We ran optB88-vdW//r2SCAN+rVV10 on the reaction [C6H5S]* + Mo(CO)6 → [C6H5S]Mo(CO)5* + CO at a full inhibitor layer of benzenethiol (bound by PhSH → C6H5S* + ½ H2; 2.8 per nm²), less one molecule per cell, on clean (100)-oriented TiN surface (1.78 nm² cell) (remark: not checked against measurements) and found that its energy of the transition state with respect to the separated reactants is 0.23 eV, its adsorbed-product state energy with respect to the isolated reactants is -0.11 eV and its reaction energy from the separated reactants to the separated products is -0.21 eV.